At the r²SCAN+U+rVV10 level, MnTl2NaCl6 (space group I4/m, no. 87) shows a nearest neighbours (Mn–Cl) of 2.30 Å, a nearest neighbours (Na–Cl) of 2.68 Å and a nearest neighbours (Tl–Cl) of 3.27 Å.